DFT results

Q: What does r2SCAN give for La2Ni4AuSb3 (P-4m2)?
A: The cell volume per atom is 19.8 A^3/atom.

Task: estimate the HSE06 result for Y2CoRuO6 (P21/c).
Answer: size of the largest magnetic moment inside any cobalt atomic sphere 2.60 Bohr magnetons and size of the largest magnetic moment inside any ruthenium atomic sphere 1.17 Bohr magnetons
When it is measured, the ordered moment is 1.71 μB (for Co) and the ordered moment is 0.51 μB (for Ru).

Q: What does r2SCAN give for TiTaW3 (Cm)?
A: The real part of the relative permittivity at 633 nm is -1.4 and the absorptive part ε2 of the complex permittivity for 633 nm light is 24.

Task: estimate the r2SCAN result for ordered Hf0.5Ti0.5Au (P4mm).
Answer: formation energy per atom -0.52 eV atom⁻¹